{"formula": "fluorite-type PtAl₂", "xc": "rev-vdW-DF2", "DOS within ~0.2 eV of EF [states/eV per atom]": 0.402, "mean magnitude of the group velocity on the Fermi surface [10⁵ m/s]": 9.799}
{"formula": "trigonal SnPbGe₂Te₆", "sg": "P312", "xc": "LDA", "incompressibility [GPa]": 31}